compound  space group  case  theory  computed energy band gap [eV]
Fe2Pd4CuAg  P4/mmm, no. 123  superlattice with a 1 + 1 repeat  PBEsol+DMFT  0.00
Ga4TeSeS2  P3m1, no. 156  superlattice with a 2 + 2 repeat  optPBE-vdW  0.33
WPtRhCo  Pma2, no. 28  superlattice with a 2 + 2 repeat  HISS  0.00
La2TaNbO8  Cm  1 + 1 superlattice  r2SCANh  4.30